First-principles data

clean W(110) surface, reaction Mo(NMe2)4 → Mo(NMe2)3* + NMe2* (Mo(NMe2)4 = tetrakis(dimethylamido)molybdenum) at a full inhibitor layer of bis(dimethylamino)dimethylsilane (bound by SiMe2(NMe2)2 → SiC4H12N* + C2H6N*; 1.3 per nm²), less one molecule per cell,, 1.48 nm² cell by rev-vdW-DF2//r²SCAN+rVV10 (remark: not checked against measurements; the inhibitors move aside, over an unknown barrier) => transition-state energy (relative to the separated reactants) -2.41 eV, activation barrier (from the adsorbed state) 0.29 eV, shift of the transition-state energy by the inhibitor (inhibited less uninhibited surface, each at its best site) 1.83 eV, reaction energy (from the separated reactants to the adsorbed products) -3.06 eV
OH-terminated amorphous SiO2 (4.1 OH nm⁻²), reaction O-H* + RuO4 → O-RuO3(OH)* at a full inhibitor layer of methanesulfonic acid (bound by MeSO3H + OH* → CH3SO3* + H2O; 3.4 per nm²), 1.45 nm² cell by rev-vdW-DF2//r²SCAN+rVV10 (remark: not checked against measurements; one patch of a glass that a learned potential made; the slab has a lower form) => transition-state energy (relative to the separated reactants) 1.61 eV, activation barrier (from the adsorbed state) 2.01 eV, shift of the transition-state energy by the inhibitor (inhibited less uninhibited surface, each at its best site) 0.90 eV, reaction energy (from the separated reactants to the adsorbed products) 1.56 eV
clean Ru(0001) surface, reaction MoO2Cl2 → MoO2Cl* + Cl* at a full inhibitor layer of (dimethylamino)trimethylsilane (bound by SiMe3(NMe2) → SiC5H14N* + ½ H2; 1.9 per nm²), 1.57 nm² cell by optB88-vdW//r²SCAN+rVV10 (remark: not checked against measurements; a lower path may exist; the inhibitors move aside, over an unknown barrier; the top may be a constrained point on the way into the layer) => transition-state energy (relative to the separated reactants) -0.69 eV
a-Si3N4 slab terminated by NH2 (4.3 nm⁻²) and NH (4.3 nm⁻²), reaction [C7H5O2]* + MoO2Cl2 → Cl* + [C7H5O2]MoO2Cl at a full inhibitor layer of benzoic acid (bound by PhCOOH + NH2* → C7H5O2* + NH3; 4.3 per nm²), less one molecule per cell,, 1.16 nm² cell by optB88-vdW//r²SCAN+rVV10 (remark: not checked against measurements; from a constrained structure, not a true saddle; its edge-sharing tetrahedra may be unusually reactive; one patch of a glass that a learned potential made; the slab has a lower form; the true top may be higher) => transition-state energy (relative to the separated reactants) 0.77 eV, activation barrier (from the adsorbed state) 1.54 eV
OH-terminated amorphous Al2O3 (7.2 OH nm⁻²), reaction O-[C3H7Cl2Si]* + MoO2Cl2 → O-MoOCl2(O[C3H7Cl2Si])* at a full inhibitor layer of trichloro(propyl)silane (bound by Si(nPr)Cl3 + H* → SiC3H7Cl2* + HCl; 2.7 per nm²), less one molecule per cell,, 1.11 nm² cell by r²SCAN+rVV10 (remark: not checked against measurements; from a constrained structure, not a true saddle; one patch of a glass that a learned potential made; the slab has a lower form) => transition-state energy (relative to the separated reactants) -0.12 eV, activation barrier (from the adsorbed state) 1.01 eV